formula  space group  case  functional  distance from the Fe atom to its nearest neighbour, As (charge 0) [Å]  displacement of the Fe atom from the lattice site (charge 0) [Å]  distance from the Fe atom to its nearest neighbour, As (charge -1) [Å]  displacement of the Fe atom from the lattice site (charge -1) [Å]
luzonite Ga3AlAs4  #215  Fe-for-Ga substitution (Fe_Ga), an ordered alloy  HSE06 hybrid DFT  2.45  0.00  2.46  0.00